Formula  Case  Method  Remark  Result
oxidation of the germanium model compound Ge(GeH3)(OH)2–GeH3 at its Ge–Ge bond by the ClO⁻ anion in water  3 additional explicit water molecules, 1 M etchant, stepwise oxidation  ωB97M-V/C-PCM//B3LYP-D4  this method missed its lab check; the change with temperature is unreliable; ωB97M-V's barriers for Ge and SiGe are far above those from measured etch rates  log10 of the Eyring rate constant per bond (s⁻¹) at 80 °C and 1 M etchant 0.5
Ga–N bond cleavage in Ga(OH)2(H2O)-NHGa(OH)2(H2O) (GaN cluster model) by HO2⁻ in aqueous solution with the anion's O–O bond left intact  3 extra explicit H2O, [etchant] = 1 M, incoming ligand coordinates to the metal first  PBE0-D3(BJ)/SMD//B3LYP-D4  this method missed its lab check; the change with temperature is unreliable; the metal has fewer neighbors than in many solids, so may react far more easily than its film; the metal may hold too few waters; ωB97M-V's barriers on metals are below measured ones; forms with a further bridge, which can be much lower, were left out  log10 of the Eyring rate constant per bond (s⁻¹) at 80 °C and 1 M etchant 1.3
the aqueous cleavage of the Si-O bond of Si(OH)2-O in the ring Si(OH)2O(SiH2O)2 (a cluster model of strained SiO2) by HF  3 further explicit waters, etchant at 1 mol/L, associative path  LC-ωPBE-D3(BJ)/SMD//B3LYP-D4  this method missed its lab check; the change with temperature is unreliable  log10 of the Eyring rate constant per bond (s⁻¹) at 80 °C and 1 M etchant 3.4
wet-etch step in which aqueous H2O2 breaks the In-O bond of the In2O3 cluster model In(OH)F(H2O)-OIn(OH)2(H2O) while keeping its own O-O bond  3 extra explicit H2O, [etchant] = 1 M, incoming ligand coordinates to the metal first  PBE0-D3(BJ)/SMD//B3LYP-D4  this method missed its lab check; the change with temperature is unreliable; the metal has fewer neighbors than in many solids, so may react far more easily than its film; the metal may hold too few waters; ωB97M-V's barriers on metals are below measured ones; forms with a further bridge, which can be much lower, were left out  log10 of the Eyring rate constant per bond (s⁻¹) at 80 °C and 1 M etchant 6.2
the aqueous cleavage of the Si-O bond of SiH2(SiH3)-OH (a cluster model of silicon) by H3PO4  3 further explicit waters, etchant at 1 mol/L, associative path  ωB97M-V/C-PCM//B3LYP-D4  this method missed its lab check; the change with temperature is unreliable  log10 of the Eyring rate constant per bond (s⁻¹) at 80 °C and 1 M etchant 3.5; log10 of the Eyring rate constant per bond (s⁻¹) at 160 °C and 1 M etchant 3.6
aqueous-phase oxidation of GeH2(SiH3)-SiH3 (a cluster representing SiGe) at the Ge-Si bond by the HO2⁻ ion  3 additional explicit water molecules, 1 M etchant, stepwise oxidation  PBE0-D3(BJ)/SMD//B3LYP-D4  this method missed its lab check; the change with temperature is unreliable; ωB97M-V's barriers for Ge and SiGe are far above those from measured etch rates  log10 of the Eyring rate constant per bond (s⁻¹) at 80 °C and 1 M etchant 6.0
aqueous cleavage of the Si-C bond of Si(OH)3-CH=CH2 (a cluster model of a low-k film, as made or after a plasma) by acid hydrolysis with H3O⁺  3 additional explicit water molecules, 1 M etchant, direct pathway without adduct formation  r²SCAN-D4/SMD//B3LYP-D4  this method missed its lab check; the change with temperature is unreliable; probably too high, as the hydronium must stay beside the bond  log10 of the Eyring rate constant per bond (s⁻¹) at 80 °C and 1 M etchant -6.0; log10 of the Eyring rate constant per bond (s⁻¹) at 160 °C and 1 M etchant -4.4
acidic Ga–N hydrolysis (cluster: Ga(OH)2(H2O)-NHGa(OH)2(H2O), model for: GaN, etchant: aq. H3O⁺)  microsolvated by 3 additional H2O, c(etchant) = 1 mol/L, bond hydrolysis  PBE0-D3(BJ)/SMD//B3LYP-D4  this method missed its lab check; the change with temperature is unreliable; the metal has fewer neighbors than in many solids, so may react far more easily than its film; the metal may hold too few waters; ωB97M-V's barriers on metals are below measured ones; forms with a further bridge, which can be much lower, were left out  log10 of the Eyring rate constant per bond (s⁻¹) at 80 °C and 1 M etchant 3.9; log10 of the Eyring rate constant per bond (s⁻¹) at 160 °C and 1 M etchant 5.0